First-principles data

Compound, Case, Method, Remark, "Reactive chemisorption energy, gas-phase reference (negative = exothermic) [eV]"
acetic acid adsorbed on bare α-Al2O3(1-102), "coverage 0.82 per nm², reacted: split into C2H3O2 (on Al) and H (on O), 1 O-H bond opened", RPBE-D3//r2SCAN+rVV10, other products may be lower, -2.65
"GaMe3 adsorbed on bare diamond(100), with symmetric dimers (2×1)", "coverage 0.99 per nm², reacted: split into GaCH3 (on C) and 2 × CH3 (on C), 2 Ga-C bonds opened", ωB97M-V//r2SCAN+rVV10, the same calculation in r2SCAN+rVV10 missed its lab check; other products may be lower, -5.46
"acetic acid adsorbed on AlN(0001), with OH on three in four of the top Al atoms and H2O on the rest", "coverage 1.00 per nm², reacted: split into C2H3O2 (on Al) and H (on O), 1 O-H bond opened", rev-vdW-DF2//r2SCAN+rVV10, "not checked against measurements; the slab has an unscreened polarization field; the surface is metastable, as it has a lower form; other products may be lower", -0.96
"Hf(NMe2)4 adsorbed on hydroxylated monoclinic ZrO2(-111), with 2.3 terminal OH, 2.3 bridging OH and 2.3 H2O per nm²", "coverage 0.75 per nm², reacted: HfC8H25N4 (with H from the surface, on O and Zr)", rev-vdW-DF2//r2SCAN+rVV10, not checked against measurements; other products may be lower, -2.74
CO adsorbed on α-cristobalite SiO2(101) with 4.9 NH2 per nm², "coverage 0.61 per nm², reacted: CH2NO (with NH2 from the surface, on Si)", ωB97M-V//r2SCAN+rVV10, "not checked against measurements; the surface is metastable, as it has a lower form; other products may be lower", -0.30
TDMA-Sn on a bare Ti(0001) slab, "coverage 0.84 per nm², reacted: split into SnC2H6N (on Ti), C2H5N (on Ti), 3 × H (on Ti), C2H6N (on Ti) and C2H4N (on Ti), 3 Sn-N and 3 C-H bonds opened", vdW-DF2, the same calculation in r2SCAN+rVV10 missed its lab check; may include a change of the slab's magnetic state, -9.40
Ge(100)-(2×1) with one OH and one H on each dimer (OH all on the same side of the row) and adsorbed NO, "coverage 0.78 per nm², reacted: its N on 2 Ge, inserted into a surface bond, and in the surface 1 Ge-Ge bond opened", HSE06-D3//r2SCAN+rVV10, not checked against measurements; other products may be lower, -0.71
XeF2 on a GaN(0001) slab with NH2 on three out of four top Ga atoms and NH3 on the others, "coverage 0.95 per nm², reacted: split into Xe (unbound) and 2 × F (unbound), 2 Xe-F bonds opened", HSE06-D3//r2SCAN+rVV10, not checked against measurements; the slab has an unscreened polarization field; other products may be lower, -3.49
H2O2 on clean monoclinic HfO2(001), "coverage 0.95 per nm², reacted: split into O2H (on Hf) and H (on O), 1 O-H bond opened", RPBE-D3//r2SCAN+rVV10, "the surface is metastable, as it has a lower form; other products may be lower", -2.45
SiH2I2 on clean β-Si3N4(0001), "coverage 0.67 per nm², reacted: split into SiH2I (on N and Si) and I (on Si), 1 I-Si bond opened", r2SCAN+rVV10, "not checked against measurements; the surface is metastable, as it has a lower form; other products may be lower", -3.84
MoCl5 adsorbed on hydroxylated bixbyite In2O3(111) with 3.4 × 10¹⁴ bridging OH per cm², "coverage 0.56 per nm², reacted: split into MoOCl4 (with O from the surface, on In and O) and Cl (on In), 1 Mo-Cl bond opened", RPBE-D3//r2SCAN+rVV10, not checked against measurements; other products may be lower, -3.61
"acetic acid adsorbed on bare tetragonal W2N(001), of the β-Mo2N type", "coverage 0.68 per nm², reacted: split into C2H3O (on W) and OH (on W), 1 C-O bond opened", r2SCAN+rVV10, "this method missed its lab check; the surface is metastable, as it has a lower form; other products may be lower", -3.04
"ZnEt2 adsorbed on Pt(111), with a quarter layer of O in fcc hollows (2×2)", "coverage 0.94 per nm², reacted: split into ZnC2H5 (on O and Pt) and C2H5 (on O), 1 Zn-C bond opened", rev-vdW-DF2, not checked against measurements; other products may be lower, -2.90
SiH2I2/hydroxylated wz-ZnO(0001) with a bridging OH coverage of 5.6 nm⁻², "coverage 0.92 per nm², reacted: split into SiH2 (on O) and 2 × I (on Zn), 2 I-Si bonds opened", ωB97M-V//r2SCAN+rVV10, not checked against measurements; the slab has an unscreened polarization field; other products may be lower, -5.56
InMe3 adsorbed on bare monoclinic WO3(001), "coverage 0.92 per nm², reacted: split into InC2H6 (on O) and CH3 (on O), 1 In-C bond opened", RPBE-D3//r2SCAN+rVV10, "not checked against measurements; electrons probably enter the slab's conduction band, so it's sensitive to the cell and method; other products may be lower", -1.52
CO adsorbed on GaAs(110) with one OH on each top Ga and one H on each top As, "coverage 0.74 per nm², reacted: CHO2 (with OH from the surface, on Ga)", ωB97M-V//r2SCAN+rVV10, "not checked against measurements; the surface is metastable, as it has a lower form; other products may be lower", -0.79